Simulation summary

We ran DFT (PBEsol) on O substituting for N (next to 3 Hf and 3 Nb) in Hf2Zr2NbN5 (space group R3m) (1 in 20) and found that its density of states within about 0.4 eV of the Fermi level is 0.317 states/eV per atom.
We ran DFT-LDA on Pt at the Co position (Pt_Co) in CsCl-type cobalt monosilicide (12.5% Pt) and found that its density of states within about 0.4 eV of the Fermi level is 0.809 states/eV per atom, its spin polarisation near the Fermi level is -13.97 %, its net spin moment of the cell is 1.434 μB and its largest spin moment on one atom is 0.229 μB.